A Si atom (bonded to 3 O at 1.64 to 1.65 Å and 1 Si at 2.36 Å; 1.3 Å from the defect's centre; 1.0 Å into the amorphous SiO2 from the interface) at a regular Si-Si bond with added F (charge -1; 0.3 Å into the amorphous SiO2 from the interface) in a stack of (001)Si/SiO2 structure was studied in r²SCAN ΔSCF on HSE06 geometries (remark: atoms' shifts narrowly missed their lab check; one small model of the interface; the passivant doesn't stay bonded at the defect; the frozen core made Si's shifts 12% too large in test molecules), where its XPS binding-energy shift of Si 2p from the same atom's defect-free value equals -0.49 eV.